Computed values

Si–O bond cleavage in the silicon oxynitride cluster model Si(NH2)(OH)2-OSiH3 by OH⁻ in aqueous solution, 3 extra explicit H2O, [etchant] = 1 M, associative pathway
functional: r2SCAN-D4/SMD//B3LYP-D4
remark: this method missed its lab check
complexation free energy at 25 °C (reactant complex minus separated reactants): -12.9 kJ/mol
Gibbs free energy difference ΔG at 25 °C of transition state 1 (Si-O formation accompanied by H transfer) with respect to the sum of the isolated reactants: 34.6 kJ/mol
G_rel of the intermediate (adduct, 25 °C, separated reactants as reference): 7.2 kJ/mol
Gibbs free energy of TS2 (Si–O bond cleavage) relative to the separated reactants at 25 °C: 21.8 kJ/mol
Gibbs energy ΔG of the post-reactive complex relative to the reactants at infinite separation (25 °C): -23.1 kJ/mol

amorphous SiO2 surface with OH at an areal density of 4.1 nm⁻², O atom (in CH2O; bonded to C, and to Si of the surface) of reacted HCHO (inserted into a surface Si-O bond), adsorbed at an areal density of 0.69/nm²
functional: r2SCAN ΔSCF on r2SCAN+rVV10 geometries
remark: not checked against measurements; one small patch, and a learned potential made the glass; the surface is metastable, as it has a lower form; other products may be lower
O 1s CLS vs. C-bonded O in gas-phase HCHO: -0.97 eV
ΔBE_initial(O 1s) vs. O bonded to C in HCHO(g): 0.62 eV
final-state contribution to the O 1s core-level shift relative to O bonded to C in gas-phase HCHO: -1.59 eV

bare RuAl(110), surface Ru atom (bonded to 6 Al and 4 Ru, and to C of the adsorbate; 0.1 Å above the adsorbate-free surface's top heavy atom) beside reacted GaMe3 (split into CH3Ga (on Ru), CH3 (on Ru) and CH3 (on Al and Ru)), coverage 1.00 per nm²
functional: PBEsol ΔSCF on r2SCAN+rVV10 geometries
remark: its lab check passed, but had no case like this; other products may be lower
Ru 3d5/2 CLS relative to the substrate component: 0.12 eV

Mo(NH2)I2 adsorbed on the Mo/N-terminated (001) surface of β-Mo2N
functional: rev-vdW-DF2
remark: the program warned about an electronic state
net QTAIM charge on the adsorbate: -0.61 e
work function shift on adsorption at 1 adsorbate per 1.08 nm²: 0.00 eV
highest harmonic wavenumber of the adsorbate: 3421 cm-1

bare AlN(10-10), band of the symmetric N-C stretch of CH3 bonded to N (mixed with the rock of CH3 bonded to N; one mode per cell) at the reacting site after the step SiMe3(NMe2) → SiMe3* + NMe2*, 0.9 nm² cell
functional: rev-vdW-DF2
remark: the product may have lower forms
vibrational frequency in the harmonic approximation: 956 cm-1

the bcc W(110) / 12.3 B atoms per nm² / bcc W(110) junction, listed from the bottom up, close-packed rows parallel
functional: r2SCAN + Landauer transport
remark: this method missed its lab check on sharp joins of pure metals; an idealized interface
RA: 1.16 fΩ m²
⟨R⟩, average electron reflection probability: 48.1 %
Landauer conductance per unit area: 0.4157 ×10¹⁵ S/m²

reaction Al(MeCp)I* → AlI* + (MeCp)* on Al/Sc-terminated Al3Sc(111)
functional: optB88-vdW//rev-vdW-DF2
remark: the same calculation in rev-vdW-DF2 missed its lab check; an adsorbate has partly split
reaction barrier measured from the adsorbed reactant: 0.20 eV

the gas-phase dissociative electron attachment e⁻ + GaH3(CO) → GaH2(CO)⁻ + H
functional: B2GP-PLYP-D3(BJ)//ωB97X-D3(BJ)
remark: not checked against measurements
reaction threshold energy from thermochemistry at 0 K: 2.03 eV

Ni(CH2CHCH2)2(g) + Si2H6(g) → NiSi2(s) + 2 CH3CHCH2(g) + 2 H2(g)
functional: ωB97M(2) with measured sublimation enthalpies and rev-vdW-DF2's formation energy of the solid
remark: the same calculation in ωB97M-V missed its lab check
enthalpy change of the reaction at 298 K: -2.12 eV

Lu3SnC in Pm-3m, r2SCAN structure
functional: LAK
average Fermi velocity: 5.18 ×10⁵ m/s

non-crystalline InGaZnO4, In atom (bonded to 5 O; to 6 O without the defect; 2.38 Å from the defect) at an O vacancy holding one H (charge +1; as H on metal; the missing O was bonded to 3 In and 1 Zn; nearest metals Zn at 1.8 Å, In at 2.1 Å, In at 2.4 Å, In at 2.5 Å and Ga at 3.6 Å)
functional: HSE06 on r2SCAN geometries
remark: such values missed their lab check, which had only other elements; a learned potential made the glass
QCC C_Q for In-115: 286 MHz

gaseous AsH2(OtBu), name: (tert-butoxy)arsine
functional: ωB97M-V//ωB97X-D3(BJ)
remark: the ion is at best metastable
energy change on structural relaxation of the cation after vertical ionization: -0.95 eV

Si dangling bond (backed by two Si and one O) with added OH near the interface of HfO2 on Si(001), d = 0.5 Å into Si, interface 1: upper Si(001)/HfO2
functional: hybrid DFT (HSE06)
remark: one site in one model; the site was built around H, so may be tight; a lower structure may be missing; not checked against measurements
passivation reaction energy (negative if exothermic) exchanging atoms with O2 molecules and H2 molecules (Fermi level at mid-gap of Si): -4.78 eV
ΔE_rxn for passivation (H2O in, 1/2 H2 out, EF at Si midgap, neg. = exothermic): -2.17 eV

Al2O3 in R-3c, corundum-type structure, in compression along [10-10], other stresses relaxed
functional: DFT (r2SCAN)
compressive Cauchy stress at a compressive strain of 0.8%: 3.58 GPa
compressive Cauchy stress at a compressive strain of 2%: 9.12 GPa
compressive Cauchy stress at a compressive strain of 4%: 19.1 GPa
compressive Cauchy stress at a compressive strain of 6%: 30.1 GPa
compressive Cauchy stress at a compressive strain of 8%: 41.8 GPa
compressive Cauchy stress at a compressive strain of 10%: 54.6 GPa

hydroxylated monoclinic HfO2(-111), with 2.3 terminal OH and 2.3 bridging OH per nm², band of the O-H stretch of OH bonded to Hf (one mode per cell) at the reacting site before the step OH* + EtSH → SEt* + H2O, 1.3 nm² cell
functional: DFT (PBEsol)
remark: not checked against measurements
IR band intensity per simulation cell (electric field along the surface normal): 11 km/mol

C6H6 adsorbed on the Ir(111) surface
functional: optB88-vdW//rev-vdW-DF2
remark: the same calculation in rev-vdW-DF2 missed its lab check on binding energies
harmonic Gibbs free energy of adsorption at 10 Pa and 200 °C: -0.69 eV
harmonic Gibbs free energy of adsorption at 10 Pa and 300 °C: -0.41 eV
harmonic Gibbs free energy of adsorption at 10 Pa and 400 °C: -0.13 eV

SiH3(NMe2) adsorbed on 4H-SiC(0001), with one OH on each top Si atom, adsorbed without dissociation, 1.02/nm²
functional: r2SCAN+rVV10
remark: an idealized termination
deformation energy of the substrate: 0.12 eV
adsorbate deformation energy: 0.04 eV
interaction energy of the deformed adsorbate and surface: -0.70 eV
ΔEc,nl on adsorption (nonlocal dispersion term): -0.32 eV

reaction AlH(acac)* → AlH* + acac* on Al-terminated θ-CuAl2(001), acac: acetylacetonate
functional: optB88-vdW//rev-vdW-DF2
remark: this method puts whole depositions too far uphill; the surface itself rearranges
energy of reaction with all species adsorbed separately: 0.35 eV

NiAl in Pm-3m, No. 221, V_Al migration, self-diffusion, rich conditions limited only by precipitation of the pure elements or spontaneous vacancies, not by secondary compounds
functional: RPBE on r2SCAN geometries
remark: the same calculation in r2SCAN missed its lab check; an upper bound; diffusion in real samples may be far faster
diffusion activation energy at the equilibrium vacancy concentration under Ni-rich conditions: 2.51 eV
diffusion activation energy at the equilibrium vacancy concentration under Al-rich conditions: 3.55 eV

sinoite (Si2N2O), V_N center, charge -2, spin 1/2, about C1 symmetry, nucleus: Si with 1 O at 1.69 Å, 2 N at 1.77 to 1.80 Å and 1 Si at 2.37 Å, 2.37 Å from the atom with the most spin
functional: PBEsol on HSE06 geometries
remark: the isotropic part lacks core polarization
Si-29 contact hyperfine constant: -65.2 MHz
²⁹Si anisotropic hyperfine parameter b (with A∥ = a + 2b): -12.0 MHz

aqueous half-reaction [VOCl(H2O)4]⁺ + e⁻ ⇌ [VCl(OH)2(H2O)3]
functional: r2SCAN-D4/SMD//B3LYP-D4 with 12 explicit outer waters
remark: the method's mean absolute error on like measurements is 0.30 V
standard reduction potential E° versus the standard hydrogen electrode: -0.01 V

α-GeTe, Fe_Ge center
functional: hybrid DFT (HSE06)
d_min(Fe–Te), q = 0: 2.78 Å
Fe dopant offset from the lattice site at q = 0: 0.07 Å
d_min(Fe–Te), q = -1: 2.72 Å
Fe dopant offset from the lattice site at q = -1: 0.05 Å

gas-phase reaction CHCNH2 → CHCNH + H
functional: RPBE//PBE0-D3(BJ)
heat of reaction, ΔH, at 298 K: 318.1 kJ/mol

Ta in Im-3m, No. 229, argon displaced off-center from the tantalum lattice site
functional: RPBE + defect scattering theory
residual resistivity per atomic percent in the dilute limit: 7.56 μΩ cm per at.%